Relaxed structures from a DFT study of these cases:
- tetraisopropoxohafnium adsorbed on amorphous HfO2 with 6.7 OH per nm²
- the reaction O-H* + Hf(OiPr)4 → O-Hf(OiPr)3* + iPrOH (Hf(OiPr)4 = tetraisopropoxohafnium) on amorphous HfO2 with 6.7 OH per nm²
- the reaction Hf(OiPr)4 → Hf(OiPr)3* + OiPr* (Hf(OiPr)4 = tetraisopropoxohafnium) on amorphous HfO2 with 6.7 OH per nm²

They can include metastable forms and reference structures, such as a clean host or a free molecule. Learned potentials proposed many of the starting structures, and made any amorphous part.

A slab (C9H48Hf57O129), relaxed in r2SCAN+rVV10 with the first 98 atoms held:
243
Lattice="15.2472 0 0 -0.319 15.6743 0 0 0 35" pbc="T T F"
H 7.604 2.005 6
H -0.179 9.842 6
O 8.225 2.324 6.655
O 0.442 10.161 6.655
H 1.45 0.731 7.021
H 4.524 0.804 7.006
H 8.914 8.568 7.021
H 11.988 8.641 7.006
O 8.821 7.727 7.479
O 1.038 15.564 7.479
O 3.826 1.022 7.627
O 11.291 8.86 7.627
H 10.919 1.131 7.691
H 3.136 8.968 7.691
O 7.547 5.319 7.87
O -0.236 13.156 7.87
O 5.129 7.232 8.066
O 12.593 15.069 8.066
Hf 7.816 3.453 8.209
H 10.625 4.383 8.22
Hf 0.032 11.29 8.209
H 2.842 12.22 8.22
O 5.897 3.012 8.3
O 10.089 3.586 8.312
O 13.361 10.85 8.3
O 2.306 11.423 8.312
O 10.721 0.922 8.61
Hf 7.031 7.106 8.558
O 2.938 8.759 8.61
Hf 14.495 14.944 8.558
O 2.511 3.734 8.75
O 9.975 11.571 8.75
O 11.856 6.194 8.916
Hf 10.344 7.409 8.914
O 4.073 14.031 8.916
Hf 2.561 15.247 8.914
Hf 4.123 2.649 8.981
H 1.353 7.215 8.958
Hf 11.587 10.486 8.981
H 8.817 15.052 8.958
O 14.827 1.235 9.287
O 7.044 9.072 9.287
O 0.89 6.638 9.578
O 8.354 14.475 9.578
O 14.596 4.25 9.751
Hf 4.214 7.455 9.782
O 6.813 12.088 9.751
Hf 11.678 15.292 9.782
O 8.764 6.704 9.932
O 0.981 14.541 9.932
Hf 10.463 2.474 10.042
Hf 2.68 10.312 10.042
O 3.262 1.059 10.13
O 8.433 2.797 10.117
Hf 1.417 4.688 10.109
O 10.726 8.896 10.13
O 0.65 10.634 10.117
Hf 8.881 12.526 10.109
Hf 13.088 5.505 10.356
O 3.423 5.713 10.39
O 6.07 6.754 10.431
Hf 5.305 13.342 10.356
O 10.887 13.55 10.39
O 13.534 14.591 10.431
O 11.571 4.074 10.567
O 3.788 11.911 10.567
O 12.37 1.489 10.836
Hf 14.381 2.308 10.78
O 4.586 9.326 10.836
Hf 6.598 10.145 10.78
O 4.514 3.097 10.872
O 11.978 10.934 10.872
O 10.217 0.44 10.973
O 13.995 7.212 10.951
O 2.434 8.277 10.973
O 6.212 15.049 10.951
O 1.076 2.909 11.216
O 8.54 10.746 11.216
O 6.831 4.718 11.661
Hf 7.788 6.702 11.7
Hf 0.68 7.495 11.69
O 14.295 12.555 11.661
Hf 0.005 14.54 11.7
Hf 8.144 15.332 11.69
Hf 4.758 4.939 11.828
Hf 12.222 12.776 11.828
Hf 2.804 2.056 11.92
Hf 10.268 9.893 11.92
O 0.854 5.526 11.956
O 8.318 13.363 11.956
O 11.955 6.266 12.061
O 4.172 14.104 12.061
O 10.081 2.694 12.168
Hf 8.046 3.218 12.179
O 13.575 4.257 12.203
O 2.298 10.531 12.168
Hf 0.263 11.055 12.179
O 5.792 12.094 12.203
O 1.756 0.342 12.344
O 14.609 0.892 12.261
O 7.287 1.353 12.344
O 9.201 8.189 12.335
O 6.812 8.734 12.267
O 14.741 9.188 12.328
O 1.407 13.035 12.549
O 3.043 4.092 12.589
Hf 11.333 4.378 12.646
O 9.185 5.196 12.57
O 10.508 11.923 12.584
Hf 3.522 12.228 12.633
Hf 3.591 8.729 12.746
Hf 11.364 0.876 12.757
O 4.592 6.871 12.792
Hf 13.142 7.797 12.772
O 12.06 14.711 12.795
Hf 5.34 15.61 12.808
O 4.282 1.335 13.155
O 11.694 9.098 13.157
O 9.637 0.053 13.469
O 12.137 2.601 13.501
O 1.851 7.913 13.469
O 4.362 10.462 13.484
Hf 14.963 4.737 13.598
O 14.572 6.745 13.59
Hf 7.183 12.573 13.584
O 6.805 14.573 13.584
O 7.346 6.673 13.727
O 14.809 14.503 13.728
O 5.151 4.57 13.913
O 12.619 12.395 13.908
Hf 0.571 0.938 13.989
Hf 8.035 8.778 13.989
O 2.185 2.272 14.198
O 9.652 10.12 14.222
O 0.095 11.421 14.247
O 14.93 2.775 14.292
O 7.93 3.53 14.294
O 7.155 10.617 14.276
O 10.676 4.731 14.547
O 2.878 12.562 14.533
Hf 3.078 4.212 14.572
Hf 10.553 12.054 14.566
Hf 5.474 6.7 14.749
O 1.389 5.269 14.809
Hf 8.742 5.521 14.759
O 4.03 8.385 14.841
O 8.872 13.14 14.786
Hf 0.954 13.35 14.761
Hf 12.937 14.539 14.75
O 11.812 0.529 14.887
H 15.011 7.167 14.908
H 7.169 14.971 14.941
O 13.373 4.539 14.97
O 13.422 9.26 15.021
O 4.388 14.901 14.957
Hf 3.675 1.01 15.117
O 6.016 1.393 15.086
O 9.451 7.599 15.059
Hf 5.347 10.173 15.144
O 5.643 12.366 15.059
O 1.642 15.441 15.078
Hf 13.137 2.329 15.162
O 12.262 7.109 15.231
Hf 11.139 8.875 15.151
O 14.25 0.594 15.396
Hf 6.163 3.431 15.371
Hf 2.203 7.286 15.381
O 6.464 8.433 15.395
Hf 13.65 11.28 15.376
Hf 9.629 15.103 15.405
H 9.153 2.21 15.479
O 3.745 5.938 15.615
O 11.207 13.771 15.582
O 4.093 3.002 15.799
O 6.833 5.379 15.843
O 0.131 7.418 15.831
O 11.565 10.875 15.829
O 14.28 13.223 15.865
O 7.545 15.178 15.865
Hf 11.904 5.318 16.044
Hf 4.115 13.213 15.989
O 9.572 1.604 16.116
O 9.825 5.404 16.691
O 4.257 11.039 16.705
O 2.033 13.239 16.696
O 12.26 3.258 16.821
Hf 13.757 8.193 16.797
Hf 6.381 0.447 16.911
O 2.325 8.462 16.986
H 3.524 10.496 17.041
O 4.238 0.755 17.188
O 6.507 2.617 17.248
O 11.674 8.681 17.233
O 14.128 10.317 17.181
H 8.373 12.936 17.155
H 9.49 5.946 17.41
H 1.693 13.791 17.406
O 5.288 14.166 17.514
O 9.805 15.178 17.54
H 4.104 1.621 17.595
H 11.827 2.784 17.569
O 13.044 6.264 17.571
H 1.554 8.534 17.568
H 11.599 9.56 17.623
H 7.144 2.929 17.929
H 13.751 1.228 18.035
H 14.613 10.496 17.989
H 10.739 13.416 17.985
H 5.947 13.643 17.981
Hf 9.398 1.466 18.123
C 8.615 13.142 18.199
C 9.874 13.987 18.345
O 7.682 0.546 18.398
H 13.364 5.919 18.406
H 12.472 15.478 18.438
O 14.875 8.287 18.485
O 8.656 3.194 18.708
H 8.093 5.144 18.68
H 8.748 12.193 18.724
H 7.785 13.684 18.658
C 13.313 0.663 18.862
O 11.196 1.825 18.927
H -0.113 7.529 19.012
H 13.366 3.395 19.215
H 10.547 4.939 19.252
C 8.459 4.403 19.406
H 14.135 0.302 19.483
C 12.366 1.541 19.671
C 10.077 14.351 19.805
H 6.449 3.873 20.002
C 9.767 4.88 20.013
H 11.009 14.885 19.965
C 13.044 2.836 20.098
H 9.239 14.963 20.162
H 10.095 13.447 20.416
C 7.38 4.208 20.462
H 9.648 5.865 20.471
H 12.068 1.002 20.581
H 13.925 2.622 20.707
H 12.362 3.458 20.678
H 10.096 4.177 20.781
H 7.185 5.142 20.992
H 7.698 3.454 21.186

A slab (C9H48Hf57O129), relaxed in r2SCAN+rVV10 with the first 98 atoms held:
243
Lattice="15.2472 0 0 -0.319 15.6743 0 0 0 35" pbc="T T F"
H 7.604 2.005 6
H -0.179 9.842 6
O 8.225 2.324 6.655
O 0.442 10.161 6.655
H 1.45 0.731 7.021
H 4.524 0.804 7.006
H 8.914 8.568 7.021
H 11.988 8.641 7.006
O 8.821 7.727 7.479
O 1.038 15.564 7.479
O 3.826 1.022 7.627
O 11.291 8.86 7.627
H 10.919 1.131 7.691
H 3.136 8.968 7.691
O 7.547 5.319 7.87
O -0.236 13.156 7.87
O 5.129 7.232 8.066
O 12.593 15.069 8.066
Hf 7.816 3.453 8.209
H 10.625 4.383 8.22
Hf 0.032 11.29 8.209
H 2.842 12.22 8.22
O 5.897 3.012 8.3
O 10.089 3.586 8.312
O 13.361 10.85 8.3
O 2.306 11.423 8.312
O 10.721 0.922 8.61
Hf 7.031 7.106 8.558
O 2.938 8.759 8.61
Hf 14.495 14.944 8.558
O 2.511 3.734 8.75
O 9.975 11.571 8.75
O 11.856 6.194 8.916
Hf 10.344 7.409 8.914
O 4.073 14.031 8.916
Hf 2.561 15.247 8.914
Hf 4.123 2.649 8.981
H 1.353 7.215 8.958
Hf 11.587 10.486 8.981
H 8.817 15.052 8.958
O 14.827 1.235 9.287
O 7.044 9.072 9.287
O 0.89 6.638 9.578
O 8.354 14.475 9.578
O 14.596 4.25 9.751
Hf 4.214 7.455 9.782
O 6.813 12.088 9.751
Hf 11.678 15.292 9.782
O 8.764 6.704 9.932
O 0.981 14.541 9.932
Hf 10.463 2.474 10.042
Hf 2.68 10.312 10.042
O 3.262 1.059 10.13
O 8.433 2.797 10.117
Hf 1.417 4.688 10.109
O 10.726 8.896 10.13
O 0.65 10.634 10.117
Hf 8.881 12.526 10.109
Hf 13.088 5.505 10.356
O 3.423 5.713 10.39
O 6.07 6.754 10.431
Hf 5.305 13.342 10.356
O 10.887 13.55 10.39
O 13.534 14.591 10.431
O 11.571 4.074 10.567
O 3.788 11.911 10.567
O 12.37 1.489 10.836
Hf 14.381 2.308 10.78
O 4.586 9.326 10.836
Hf 6.598 10.145 10.78
O 4.514 3.097 10.872
O 11.978 10.934 10.872
O 10.217 0.44 10.973
O 13.995 7.212 10.951
O 2.434 8.277 10.973
O 6.212 15.049 10.951
O 1.076 2.909 11.216
O 8.54 10.746 11.216
O 6.831 4.718 11.661
Hf 7.788 6.702 11.7
Hf 0.68 7.495 11.69
O 14.295 12.555 11.661
Hf 0.005 14.54 11.7
Hf 8.144 15.332 11.69
Hf 4.758 4.939 11.828
Hf 12.222 12.776 11.828
Hf 2.804 2.056 11.92
Hf 10.268 9.893 11.92
O 0.854 5.526 11.956
O 8.318 13.363 11.956
O 11.955 6.266 12.061
O 4.172 14.104 12.061
O 10.081 2.694 12.168
Hf 8.046 3.218 12.179
O 13.575 4.257 12.203
O 2.298 10.531 12.168
Hf 0.263 11.055 12.179
O 5.792 12.094 12.203
O 1.735 0.349 12.333
O 14.597 0.892 12.265
O 7.28 1.35 12.328
O 9.202 8.183 12.334
O 6.812 8.725 12.265
O 14.744 9.184 12.33
O 1.409 13.028 12.549
O 3.047 4.08 12.596
Hf 11.321 4.382 12.633
O 9.186 5.186 12.558
O 10.502 11.923 12.581
Hf 3.526 12.229 12.635
Hf 3.595 8.727 12.742
Hf 11.353 0.872 12.763
O 4.59 6.863 12.79
Hf 13.143 7.796 12.776
O 12.058 14.713 12.785
Hf 5.356 15.651 12.756
O 4.195 1.229 13.151
O 11.692 9.093 13.154
O 9.63 0.034 13.488
O 12.132 2.608 13.497
O 1.853 7.912 13.467
O 4.353 10.46 13.489
Hf 14.969 4.736 13.6
O 14.567 6.738 13.598
Hf 7.163 12.579 13.617
O 6.743 14.57 13.599
O 7.347 6.66 13.727
O 14.813 14.501 13.724
O 5.154 4.563 13.913
O 12.62 12.386 13.895
Hf 0.578 0.934 13.987
Hf 8.038 8.769 13.988
O 2.185 2.278 14.239
O 9.65 10.111 14.219
O 0.099 11.416 14.246
O 14.936 2.773 14.258
O 7.908 3.536 14.262
O 7.153 10.607 14.26
O 10.694 4.774 14.53
O 2.911 12.634 14.532
Hf 3.084 4.216 14.582
Hf 10.537 12.056 14.561
Hf 12.947 14.538 14.735
O 1.392 5.276 14.805
Hf 8.738 5.508 14.755
Hf 5.477 6.68 14.751
O 4.039 8.374 14.831
O 8.851 13.129 14.814
Hf 0.962 13.351 14.755
O 11.807 0.536 14.88
H 15.013 7.158 14.916
H 7.208 15.082 14.878
O 5.898 1.372 14.983
O 13.419 9.253 15.014
Hf 13.145 2.331 15.141
O 13.422 4.516 15.063
O 9.451 7.584 15.063
Hf 11.137 8.87 15.148
Hf 5.352 10.147 15.14
O 5.629 12.327 15.105
O 1.655 15.416 15.063
Hf 3.668 1.023 15.162
O 12.261 7.099 15.229
O 4.429 14.907 15.338
O 14.253 0.594 15.391
Hf 6.184 3.395 15.371
Hf 2.203 7.294 15.374
O 6.473 8.413 15.394
Hf 13.646 11.281 15.367
O 11.223 13.771 15.547
Hf 9.66 15.111 15.46
O 3.741 5.945 15.623
O 4.112 3.035 15.824
O 6.827 5.353 15.849
O 0.134 7.416 15.837
O 11.562 10.875 15.814
O 7.562 15.311 15.807
O 14.267 13.224 15.857
Hf 11.896 5.31 16.052
Hf 4.084 13.086 16.108
H 9.319 2.019 16.226
O 9.837 1.312 16.634
O 12.056 3.17 16.733
O 9.797 5.325 16.692
O 4.198 10.919 16.704
O 1.971 13.134 16.707
Hf 6.214 0.288 16.811
Hf 13.748 8.188 16.791
O 2.328 8.532 16.946
H 11.267 2.649 16.971
H 3.477 10.318 16.981
O 6.699 2.422 17.136
O 11.672 8.694 17.229
O 14.115 10.312 17.175
O 4.181 0.891 17.255
H 9.858 12.692 17.274
H 9.418 5.779 17.451
H 1.556 8.605 17.527
H 1.586 13.595 17.457
H 4.132 1.782 17.621
O 13.015 6.266 17.584
H 11.604 9.582 17.601
O 5.164 14.05 17.635
O 9.665 14.708 17.595
H 7.334 2.663 17.851
H 14.599 10.495 17.984
C 9.86 13.385 18.124
H 12.006 13.543 18.091
O 7.318 0.173 18.488
H 13.217 6.037 18.491
O 14.869 8.274 18.478
H 7.765 13.059 18.469
H 5.579 13.863 18.48
Hf 9.138 0.739 18.6
O 8.778 2.696 18.796
C 11.213 13.296 18.799
H -0.063 7.496 18.941
H 8.415 4.69 18.951
C 8.702 12.993 19.025
H 10.86 4.257 19.163
H 11.388 12.283 19.171
H 8.831 11.966 19.372
C 8.783 3.866 19.582
H 11.262 13.988 19.642
H 8.638 13.646 19.899
C 10.201 4.179 20.03
O 9.939 0.354 20.308
H 6.821 3.487 20.398
H 10.242 5.116 20.592
H 10.57 3.372 20.668
H 12.515 0.115 20.839
C 7.829 3.706 20.755
H 8.155 2.877 21.387
H 7.791 4.615 21.36
C 10.157 15.63 21.543
H 10.17 14.529 21.566
C 11.904 0.462 21.674
H 11.914 1.554 21.675
H 8.563 0.121 22.527
H 12.356 0.111 22.604
C 9.592 0.449 22.676
H 9.605 1.541 22.715
H 9.945 0.068 23.636

A slab (C12H56Hf57O130), relaxed in r2SCAN+rVV10 with the first 98 atoms held:
255
Lattice="15.2472 0 0 -0.319 15.6743 0 0 0 35" pbc="T T F"
H 7.604 2.005 6
H -0.179 9.842 6
O 8.225 2.324 6.655
O 0.442 10.161 6.655
H 1.45 0.731 7.021
H 4.524 0.804 7.006
H 8.914 8.568 7.021
H 11.988 8.641 7.006
O 8.821 7.727 7.479
O 1.038 15.564 7.479
O 3.826 1.022 7.627
O 11.291 8.86 7.627
H 10.919 1.131 7.691
H 3.136 8.968 7.691
O 7.547 5.319 7.87
O -0.236 13.156 7.87
O 5.129 7.232 8.066
O 12.593 15.069 8.066
Hf 7.816 3.453 8.209
H 10.625 4.383 8.22
Hf 0.032 11.29 8.209
H 2.842 12.22 8.22
O 5.897 3.012 8.3
O 10.089 3.586 8.312
O 13.361 10.85 8.3
O 2.306 11.423 8.312
O 10.721 0.922 8.61
Hf 7.031 7.106 8.558
O 2.938 8.759 8.61
Hf 14.495 14.944 8.558
O 2.511 3.734 8.75
O 9.975 11.571 8.75
O 11.856 6.194 8.916
Hf 10.344 7.409 8.914
O 4.073 14.031 8.916
Hf 2.561 15.247 8.914
Hf 4.123 2.649 8.981
H 1.353 7.215 8.958
Hf 11.587 10.486 8.981
H 8.817 15.052 8.958
O 14.827 1.235 9.287
O 7.044 9.072 9.287
O 0.89 6.638 9.578
O 8.354 14.475 9.578
O 14.596 4.25 9.751
Hf 4.214 7.455 9.782
O 6.813 12.088 9.751
Hf 11.678 15.292 9.782
O 8.764 6.704 9.932
O 0.981 14.541 9.932
Hf 10.463 2.474 10.042
Hf 2.68 10.312 10.042
O 3.262 1.059 10.13
O 8.433 2.797 10.117
Hf 1.417 4.688 10.109
O 10.726 8.896 10.13
O 0.65 10.634 10.117
Hf 8.881 12.526 10.109
Hf 13.088 5.505 10.356
O 3.423 5.713 10.39
O 6.07 6.754 10.431
Hf 5.305 13.342 10.356
O 10.887 13.55 10.39
O 13.534 14.591 10.431
O 11.571 4.074 10.567
O 3.788 11.911 10.567
O 12.37 1.489 10.836
Hf 14.381 2.308 10.78
O 4.586 9.326 10.836
Hf 6.598 10.145 10.78
O 4.514 3.097 10.872
O 11.978 10.934 10.872
O 10.217 0.44 10.973
O 13.995 7.212 10.951
O 2.434 8.277 10.973
O 6.212 15.049 10.951
O 1.076 2.909 11.216
O 8.54 10.746 11.216
O 6.831 4.718 11.661
Hf 7.788 6.702 11.7
Hf 0.68 7.495 11.69
O 14.295 12.555 11.661
Hf 0.005 14.54 11.7
Hf 8.144 15.332 11.69
Hf 4.758 4.939 11.828
Hf 12.222 12.776 11.828
Hf 2.804 2.056 11.92
Hf 10.268 9.893 11.92
O 0.854 5.526 11.956
O 8.318 13.363 11.956
O 11.955 6.266 12.061
O 4.172 14.104 12.061
O 10.081 2.694 12.168
Hf 8.046 3.218 12.179
O 13.575 4.257 12.203
O 2.298 10.531 12.168
Hf 0.263 11.055 12.179
O 5.792 12.094 12.203
O 14.61 0.873 12.241
O 1.747 0.343 12.332
O 7.28 1.344 12.334
O 9.209 8.185 12.341
O 6.808 8.732 12.267
O 14.756 9.19 12.34
O 1.419 13.021 12.549
O 3.052 4.083 12.6
O 9.149 5.198 12.557
O 10.503 11.933 12.582
Hf 3.51 12.234 12.626
Hf 11.386 4.33 12.654
Hf 3.599 8.736 12.739
Hf 11.368 0.902 12.797
O 4.589 6.863 12.796
Hf 13.118 7.761 12.81
O 12.064 14.714 12.796
Hf 5.356 15.644 12.753
O 11.751 9.18 13.144
O 4.196 1.221 13.152
O 9.64 0.025 13.504
O 1.873 7.918 13.472
O 4.344 10.477 13.505
O 12.136 2.602 13.568
Hf 14.965 4.741 13.599
O 14.624 6.768 13.59
Hf 7.178 12.582 13.606
O 6.752 14.578 13.616
O 7.33 6.674 13.733
O 14.818 14.481 13.715
O 5.152 4.56 13.926
O 12.619 12.382 13.907
Hf 0.556 0.941 13.963
Hf 8.029 8.782 13.984
O 2.183 2.284 14.211
O 14.939 2.782 14.242
O 9.647 10.12 14.189
O 7.863 3.556 14.257
O 7.146 10.62 14.262
O 0.104 11.425 14.257
O 10.633 4.741 14.502
O 2.917 12.663 14.534
Hf 3.079 4.219 14.585
Hf 10.544 12.045 14.563
Hf 8.723 5.506 14.729
Hf 12.94 14.535 14.727
O 1.395 5.277 14.811
Hf 5.47 6.697 14.751
O 4.052 8.38 14.831
O 8.858 13.12 14.802
Hf 0.945 13.347 14.755
O 11.806 0.504 14.917
O 12.195 7.106 14.907
H 15.029 7.156 14.906
H 7.242 15.072 14.872
O 5.894 1.389 14.968
O 13.377 4.588 14.971
Hf 3.617 1.026 15.136
O 9.428 7.631 15.063
Hf 11.133 8.87 15.096
O 13.476 9.26 15.078
Hf 5.353 10.153 15.147
O 1.651 15.43 15.064
O 5.658 12.348 15.156
O 14.271 0.553 15.331
Hf 13.237 2.359 15.316
O 4.458 14.92 15.311
Hf 6.181 3.435 15.385
Hf 2.214 7.302 15.372
O 6.472 8.427 15.407
Hf 13.644 11.29 15.376
Hf 9.698 15.103 15.461
O 3.742 5.948 15.629
O 11.228 13.746 15.588
O 4.098 3.024 15.832
O 0.154 7.401 15.844
O 11.555 10.839 15.82
O 7.566 15.306 15.826
O 6.803 5.355 15.872
Hf 11.863 5.414 15.933
O 14.283 13.223 15.867
Hf 4.077 13.07 16.097
H 10.476 2.035 16.576
H 0.825 2.407 16.552
O 11.704 3.277 16.624
Hf 6.167 0.293 16.663
O 9.974 1.2 16.737
O 9.79 5.529 16.664
O 4.166 10.924 16.691
O 1.969 13.153 16.717
Hf 13.847 8.249 16.829
O 2.347 8.567 16.926
H 3.443 10.312 16.945
O 14.124 2.736 17.131
O 6.676 2.335 17.153
H 9.485 6.247 17.228
O 11.71 8.493 17.161
O 14.104 10.377 17.224
H 9.542 12.536 17.202
O 4.155 0.865 17.251
H 0.617 4.713 17.335
H 12.199 3.14 17.449
O 13.185 6.246 17.43
C 0.232 2.597 17.468
H 1.601 8.618 17.545
H 1.545 13.591 17.46
H 4.11 1.768 17.588
H 13.908 5.631 17.611
O 9.474 14.541 17.605
H 11.536 9.296 17.667
O 5.074 14.078 17.71
H 0.041 0.51 17.934
H 7.304 2.54 17.875
H 14.577 10.608 18.027
H 11.755 13.273 18.043
C 0.742 3.905 18.064
C 9.605 13.196 18.076
H 1.804 3.849 18.321
C 0.435 1.414 18.402
O 14.993 8.369 18.489
H 7.495 12.914 18.466
H 4.548 14.393 18.452
O 7.284 0.08 18.567
Hf 9.262 0.69 18.573
H 1.496 1.261 18.619
H 8.297 4.49 18.558
C 10.958 13.001 18.735
H 6.816 14.82 18.77
O 8.743 2.539 18.944
H 10.725 4.274 18.925
H 0.179 4.14 18.974
H -0.083 7.583 19.013
H 11.094 11.955 19.02
C 8.449 12.839 18.997
H 15.152 1.585 19.342
C 8.666 3.881 19.395
H 8.547 11.811 19.351
H 12.832 0.374 19.582
H 11.034 13.618 19.632
C 10.05 4.372 19.775
H 8.441 13.49 19.878
H 10.021 5.424 20.069
O 10.256 0.284 20.152
H 12.343 1.964 20.195
H 6.702 3.59 20.245
C 12.538 0.925 20.478
C 7.682 3.961 20.55
H 10.441 3.791 20.613
H 7.569 4.992 20.889
C 11.298 0.311 21.103
H 13.376 0.913 21.178
H 8.037 3.353 21.386
H 11.199 14.943 21.378
H 10.612 2.092 22.101
C 10.834 1.052 22.345
H 9.932 0.592 22.749
H 11.608 1.034 23.114

A slab (C9H48Hf57O129), relaxed in r2SCAN+rVV10 with the first 98 atoms held:
243
Lattice="15.2472 0 0 -0.319 15.6743 0 0 0 35" pbc="T T F"
H 7.604 2.005 6
H -0.179 9.842 6
O 8.225 2.324 6.655
O 0.442 10.161 6.655
H 1.45 0.731 7.021
H 4.524 0.804 7.006
H 8.914 8.568 7.021
H 11.988 8.641 7.006
O 8.821 7.727 7.479
O 1.038 15.564 7.479
O 3.826 1.022 7.627
O 11.291 8.86 7.627
H 10.919 1.131 7.691
H 3.136 8.968 7.691
O 7.547 5.319 7.87
O -0.236 13.156 7.87
O 5.129 7.232 8.066
O 12.593 15.069 8.066
Hf 7.816 3.453 8.209
H 10.625 4.383 8.22
Hf 0.032 11.29 8.209
H 2.842 12.22 8.22
O 5.897 3.012 8.3
O 10.089 3.586 8.312
O 13.361 10.85 8.3
O 2.306 11.423 8.312
O 10.721 0.922 8.61
Hf 7.031 7.106 8.558
O 2.938 8.759 8.61
Hf 14.495 14.944 8.558
O 2.511 3.734 8.75
O 9.975 11.571 8.75
O 11.856 6.194 8.916
Hf 10.344 7.409 8.914
O 4.073 14.031 8.916
Hf 2.561 15.247 8.914
Hf 4.123 2.649 8.981
H 1.353 7.215 8.958
Hf 11.587 10.486 8.981
H 8.817 15.052 8.958
O 14.827 1.235 9.287
O 7.044 9.072 9.287
O 0.89 6.638 9.578
O 8.354 14.475 9.578
O 14.596 4.25 9.751
Hf 4.214 7.455 9.782
O 6.813 12.088 9.751
Hf 11.678 15.292 9.782
O 8.764 6.704 9.932
O 0.981 14.541 9.932
Hf 10.463 2.474 10.042
Hf 2.68 10.312 10.042
O 3.262 1.059 10.13
O 8.433 2.797 10.117
Hf 1.417 4.688 10.109
O 10.726 8.896 10.13
O 0.65 10.634 10.117
Hf 8.881 12.526 10.109
Hf 13.088 5.505 10.356
O 3.423 5.713 10.39
O 6.07 6.754 10.431
Hf 5.305 13.342 10.356
O 10.887 13.55 10.39
O 13.534 14.591 10.431
O 11.571 4.074 10.567
O 3.788 11.911 10.567
O 12.37 1.489 10.836
Hf 14.381 2.308 10.78
O 4.586 9.326 10.836
Hf 6.598 10.145 10.78
O 4.514 3.097 10.872
O 11.978 10.934 10.872
O 10.217 0.44 10.973
O 13.995 7.212 10.951
O 2.434 8.277 10.973
O 6.212 15.049 10.951
O 1.076 2.909 11.216
O 8.54 10.746 11.216
O 6.831 4.718 11.661
Hf 7.788 6.702 11.7
Hf 0.68 7.495 11.69
O 14.295 12.555 11.661
Hf 0.005 14.54 11.7
Hf 8.144 15.332 11.69
Hf 4.758 4.939 11.828
Hf 12.222 12.776 11.828
Hf 2.804 2.056 11.92
Hf 10.268 9.893 11.92
O 0.854 5.526 11.956
O 8.318 13.363 11.956
O 11.955 6.266 12.061
O 4.172 14.104 12.061
O 10.081 2.694 12.168
Hf 8.046 3.218 12.179
O 13.575 4.257 12.203
O 2.298 10.531 12.168
Hf 0.263 11.055 12.179
O 5.792 12.094 12.203
O 1.734 0.349 12.333
O 14.596 0.893 12.266
O 7.28 1.35 12.328
O 9.203 8.183 12.335
O 6.812 8.725 12.265
O 14.744 9.184 12.329
O 1.409 13.028 12.547
O 3.046 4.08 12.595
Hf 11.322 4.382 12.633
O 9.186 5.185 12.56
O 10.501 11.923 12.581
Hf 3.524 12.23 12.635
Hf 3.595 8.727 12.743
Hf 11.351 0.871 12.764
O 4.591 6.862 12.79
Hf 13.143 7.798 12.773
O 12.057 14.714 12.789
Hf 5.355 15.652 12.756
O 4.192 1.227 13.15
O 11.691 9.093 13.156
O 9.628 0.034 13.489
O 12.131 2.607 13.498
O 1.853 7.912 13.467
O 4.354 10.461 13.49
Hf 14.969 4.736 13.601
O 14.563 6.738 13.599
Hf 7.161 12.579 13.616
O 6.74 14.57 13.6
O 7.349 6.659 13.728
O 14.812 14.501 13.723
O 5.154 4.559 13.911
O 12.619 12.386 13.894
Hf 0.578 0.934 13.986
Hf 8.039 8.768 13.989
O 2.185 2.278 14.239
O 9.651 10.111 14.221
O 0.099 11.415 14.244
O 14.936 2.773 14.257
O 7.912 3.532 14.263
O 7.154 10.608 14.26
O 10.698 4.781 14.529
O 2.909 12.631 14.53
Hf 3.085 4.215 14.581
Hf 10.538 12.054 14.56
Hf 5.478 6.678 14.75
Hf 12.948 14.538 14.738
O 1.393 5.276 14.803
Hf 8.74 5.507 14.756
O 4.04 8.373 14.831
O 8.853 13.135 14.811
Hf 0.96 13.35 14.754
O 11.801 0.537 14.887
H 15.013 7.159 14.917
H 7.202 15.098 14.877
O 5.893 1.364 14.98
O 13.42 9.252 15.014
Hf 13.146 2.332 15.14
O 13.423 4.515 15.063
O 9.453 7.582 15.063
Hf 5.353 10.146 15.141
O 5.633 12.328 15.113
O 1.653 15.417 15.064
Hf 3.667 1.02 15.163
O 12.261 7.102 15.242
Hf 11.138 8.87 15.151
O 4.422 14.903 15.344
O 14.251 0.594 15.393
Hf 6.184 3.383 15.368
Hf 2.205 7.294 15.374
O 6.473 8.412 15.393
Hf 13.646 11.279 15.367
O 11.225 13.771 15.549
Hf 9.656 15.103 15.459
O 3.741 5.944 15.622
O 4.113 3.033 15.824
O 6.826 5.348 15.844
O 0.136 7.416 15.837
O 11.564 10.875 15.814
O 7.557 15.321 15.806
O 14.27 13.223 15.855
Hf 11.898 5.311 16.056
Hf 4.078 13.081 16.111
H 9.32 2.019 16.215
O 9.837 1.322 16.645
O 12.062 3.175 16.735
O 9.805 5.31 16.698
O 4.196 10.915 16.703
O 1.966 13.131 16.706
Hf 6.206 0.279 16.823
Hf 13.752 8.19 16.794
O 2.33 8.531 16.946
H 11.276 2.655 16.977
H 3.476 10.312 16.98
O 6.707 2.404 17.127
O 11.676 8.694 17.232
O 14.121 10.314 17.173
H 10.105 12.712 17.244
O 4.177 0.892 17.257
H 7.627 12.914 17.352
H 9.429 5.725 17.479
H 1.559 8.602 17.529
H 1.582 13.589 17.457
H 4.127 1.783 17.622
O 13.028 6.263 17.585
H 11.605 9.577 17.615
O 5.145 14.047 17.641
O 9.607 14.666 17.587
H 7.317 2.659 17.862
H 14.602 10.498 17.984
C 9.635 13.296 18.041
H 7.667 5.049 18.244
C 8.226 12.771 18.253
H 5.615 13.82 18.446
O 7.311 0.151 18.502
H 13.313 5.974 18.453
O 14.879 8.282 18.476
H 8.262 11.704 18.486
H 12.206 0.294 18.627
Hf 9.127 0.756 18.57
O 8.698 2.696 18.848
H -0.067 7.52 18.972
H 7.746 13.29 19.088
H 11.502 13.54 19.09
H 12.036 1.977 19.187
C 7.57 4.777 19.296
C 10.503 13.141 19.273
H 6.58 4.329 19.422
C 12.315 0.961 19.488
H 10.6 12.08 19.516
C 8.644 3.793 19.743
H 9.625 4.296 19.715
H 13.371 0.977 19.765
H 7.604 5.685 19.902
H 10.063 13.654 20.128
O 10.086 0.431 20.239
C 11.438 0.502 20.647
H 11.433 15.167 20.948
H 7.376 2.854 21.199
C 8.369 3.309 21.158
H 9.097 2.561 21.463
H 11.354 2.454 21.567
C 11.579 1.423 21.848
H 8.396 4.141 21.866
H 12.598 1.388 22.238
H 10.894 1.122 22.641
